Simulation summary

trigonal Zn2CdSeTe2 [P3m1, #156]; HSE03; calculated smallest valence-to-conduction band gap at the same k-point 0.889 eV
rutile tin(IV) oxide [P42/mnm, #136]; MGGAC; calculated smallest valence-to-conduction band gap at the same k-point 2.250 eV; vs experiment: band gap = 3.54 eV (tetragonal, 300 K)
BeCdHgTe3 [P3m1]; HSE03; calculated smallest valence-to-conduction band gap at the same k-point 1.170 eV
Be3MgSeTe3 [R3m], -2.4% uniaxial strain along [0001], other dimensions held; GGA-PBEsol; calculated smallest valence-to-conduction band gap at the same k-point 1.599 eV